{"compound": "HfTeSe4", "system": "substitutional sulfur impurity at the selenium site (next to 2 Hf and 1 Te) in a sheet, on 1 of 24 sublattice sites", "method": "r2SCAN meta-GGA", "calculated widest band gap in the vicinity of the Fermi level [eV]": 1.252, "calculated HOMO-LUMO energy gap ΔE_HL [eV]": 1.252}
{"compound": "monoclinic LaPd2Sn2", "space_group": "C2/m", "method": "PET-OMat-S (machine-learned potential)", "volume per atom [Å3/atom]": 23.6}
{"compound": "Ge3O4", "space_group": "Pbam", "method": "r2SCAN+rVV10", "heat of formation [eV atom⁻¹]": -1.45}
{"compound": "tetragonal MnGaSn (001) surface", "space_group": "I4/mmm", "system": "6.1 Å thick film", "method": "v2-sregTM", "calculated band-gap energy [eV]": 0.00}
{"compound": "NbRhAu", "space_group": "I4mm", "system": "(110) surface, 9.5 Å film", "method": "r2SCAN meta-GGA", "N(E) within ~0.2 eV of E_F [states/eV per atom]": 0.530}
{"compound": "TaRu3Si2", "space_group": "P4/mmm", "system": "neutral Ta-on-Ru antisite (14-fold site), 24-atom cell", "method": "DFT (PBEsol)", "N(E) within ~0.4 eV of E_F [states/eV per atom]": 0.563}
{"compound": "Ba2SeTe", "space_group": "P4/mmm", "system": "(110) surface, 13.5 Å film", "method": "r2SCAN meta-GGA", "EA [eV]": 2.37}
{"compound": "Pb6STe5", "space_group": "P-1", "system": "Sb substituting for Pb (next to 1 S and 5 Te), 1 in 12", "method": "r2SCAN+SOC", "remark": "doubtful: it includes the strain energy of another functional's geometry", "substitution energy [eV]": 0.89}
{"compound": "Ni3Fe2Cu3", "space_group": "Cmmm", "method": "DFT (PBEsol)", "volume per atom [Å3/atom]": 11.0}
{"compound": "CrB-type YGe (110) surface", "system": "11.8 Å thick film", "method": "mBEEF", "calculated band-gap energy [eV]": 0.00, "measured": "bulk YGe (Cmcm): band gap = 0 eV (metallic, no gap)"}
{"compound": "cubic InNiSb", "space_group": "F-43m", "method": "DFT-LDA", "heat of formation [eV atom⁻¹]": -0.11}
{"compound": "monoclinic Cu6Zn5Ge", "space_group": "P2/m", "system": "substitutional cobalt impurity at the copper site (next to 4 Cu, 2 Ge and 6 Zn), on 1 of 12 sublattice sites", "method": "BEEF-vdW", "remark": "doubtful: the cells may differ in a second way, such as a distortion that only some of them made, so their differences needn't come from the stated change", "substitution energy [eV]": 0.07}
{"compound": "tetragonal BaScAu (101) surface", "space_group": "P4/nmm", "system": "12.1 Å thick film", "method": "r2SCAN+SOC", "remark": "doubtful: it includes the strain energy of another functional's geometry", "surface energy σ [J m⁻²]": 0.83}
{"compound": "CaCuSn", "space_group": "P4/nmm", "system": "(100) surface, 8.9 Å film", "method": "r2SCAN meta-GGA", "surface energy σ [J m⁻²]": 0.88}
{"compound": "tetragonal Pd3Te4", "space_group": "I41/amd", "system": "substitutional nickel impurity at the palladium site (4-fold site), on 1 of 12 sublattice sites", "method": "TM", "N(E) within ~0.4 eV of E_F [states/eV per atom]": 0.583}
{"compound": "SnGe2Si5", "space_group": "P3m1", "system": "P substituting for Si (site 4 of 10), 1 in 30", "method": "r2SCAN+rVV10", "N(E) within ~0.4 eV of E_F [states/eV per atom]": 0.137}
{"compound": "monoclinic SrW2O6 (010) surface", "space_group": "C2/m", "system": "8.8 Å thick film", "method": "PET-MAD-S 1.6 (machine-learned potential)", "surface energy σ [J m⁻²]": 1.02}
{"compound": "ZrCrB", "space_group": "P4/nmm", "system": "(001) surface, 6.7 Å film", "method": "r2SCAN meta-GGA", "work function Φ [eV]": 3.64}
{"compound": "tetragonal rubidium copper trichloride (100) surface", "space_group": "I4/mmm", "system": "13.6 Å thick film", "method": "HISS", "calculated band-gap energy [eV]": 0.54}
{"compound": "trigonal BaCaZn2Ge2", "space_group": "P-3m1", "method": "DFT (PBEsol)", "remark": "without LO-TO splitting", "ω_max(Γ) [1/cm]": 218}
{"compound": "2H-tungsten ditelluride", "space_group": "P63/mmc", "system": "substitutional germanium impurity at the tellurium site, on 1 of 16 sublattice sites", "method": "DFT-LDA", "remark": "doubtful: it includes the strain energy of another functional's geometry", "substitution energy [eV]": 1.69}
{"compound": "monoclinic Sb2Te5", "space_group": "C2/m", "system": "freestanding sheet, 2-layer-thick film", "method": "MS-PBEl", "calculated band-gap energy [eV]": 0.61}
{"compound": "monoclinic Zn6Se5Te", "space_group": "Cm", "system": "substitutional phosphorus impurity at the selenium site (site 3 of 5), on 1 of 15 sublattice sites", "method": "HSE06 hybrid DFT", "calculated widest band gap in the vicinity of the Fermi level [eV]": 1.817, "calculated HOMO-LUMO energy gap ΔE_HL [eV]": 0.000}
{"compound": "rhombohedral Co2CuSn4", "space_group": "R-3m", "method": "DFT (PBEsol)", "remark": "without LO-TO splitting", "ω_max(Γ) [1/cm]": 224}